GGA-PBEsol predicts that the (0001) surface of α-Ti (11.5-Å-thick slab) has a mean nearest-neighbor separation of 2.745 Å, a slab thickness between the outermost nuclei of 8.954 Å and a closest atom–atom distance of 2.710 Å.

DFT-LDA predicts that a neutral In-on-S antisite in trigonal ordered InSe₀.₇₅S₀.₂₅ in P3m1 (32-atom simulation cell, with respect to the elemental phases) (remark: doubtful: it includes the strain energy of another functional's geometry) has a defect formation energy of 2.78 eV.

GGA-PBEsol gives a neutral H interstitial defect in A7 Sb (supercell size: 32 atoms) a largest host-atom relaxation distance of 0.224 Å.

PBE+D3 predicts that a 2D form of ordered GaSe₀.₅S₀.₅ has a VBM depth below vacuum of 6.02 eV.

GGA-PBE gives the (0 1 0) surface of orthorhombic As₂GaIn₂Sb in Imm2 (13.1-Å-thick slab) a CBM depth below vacuum of 4.13 eV.

PET-MAD-S 1.6 (machine-learned potential) gives orthorhombic ordered Mg₀.₂₅Cd₀.₂₅Zn₀.₂₅Hg₀.₂₅Te in Aem2 a polycrystalline transverse sound velocity of 1.664 km/s and a Debye temperature ΘD from the average sound velocity of 173.0 K.

PBE0+D3(BJ) gives tetragonal BaO₆SnSrZr in I4/mmm (remark: doubtful: it includes the strain energy of another functional's geometry) a ΔE_mix vs. P4/mmm Ba₂ZrSnO₆ and P4/mmm Sr₂ZrSnO₆ of 2.260 meV/atom.

GGA-PBE predicts that substitutional In in α-Al (dopant: In, 12.5%) has a near-Fermi-level density of states (DOS, window half-width ≈ 0.4 eV) of 0.413 states/eV per atom.

PBEsol+D3(BJ) predicts that the (112̄0) surface of trigonal ordered Mg₀.₂₅Zn₀.₇₅S₀.₅Se₀.₅ in P3m1 (10.0-Å-thick slab) has a VBM depth below vacuum of 5.95 eV.

optB88-vdW predicts that the (112̄0) surface of trigonal HfN₃TiZr in P3m1 (9.4-Å-thick slab) has a vacuum work function of 3.30 eV.

WC predicts that orthorhombic ordered Ta₀.₂₅Nb₀.₇₅S₂ in Cmmm has a near-Fermi-level density of states (DOS, window half-width ≈ 0.4 eV) of 0.526 states/eV per atom.

GGA-PBE gives the (10-10) surface of VNbC2 in R-3m (3.5 Å film) a calculated energy gap of 0.00 eV.

MACE-MPA-0 (machine-learned potential) predicts that orthorhombic B₄LuTi in Immm has a formation energy from the elements of -0.80 eV/atom.

GGA-PBEsol gives Tl3GaAl4 in R-3m a calculated energy gap of 0.00 eV.

DFT-LDA predicts that orthorhombic Se₂Si in Ibam (biaxially strained by +1% in the (100) plane) has a calculated largest energy gap near the Fermi level of 1.361 eV and a calculated gap between the highest occupied and lowest unoccupied levels of 1.361 eV. In experiments on unstrained Se2Si (phase not stated), the band gap is 2.4 eV.

DFT-LDA gives the neutral Sn vacancy in rhombohedral ordered ZnSn₀.₅Ge₀.₅O₃ in R3 (supercell size: 40 atoms) a total spin magnetic moment of the cell of 0.000 Bohr magnetons and a highest spin moment of any atom of 0.000 Bohr magnetons.